DFT results

| Crystal | Symmetry | Method | Shear modulus [GPa] | Young's modulus [GPa] |
|---|---|---|---|---|
| Zr4Sc5N10 | C2/m, No. 12 | r2SCAN+rVV10 | 154 | 374 |
| Cs7Zn12InSe16 | P1 | r2SCAN+rVV10 | 16 | 41 |
| Zn4Cd4S7 | F-43m, No. 216 | r2SCAN meta-GGA | 25 | 67 |
| As2O5 | C2/c | r2SCAN meta-GGA | 63 | 159 |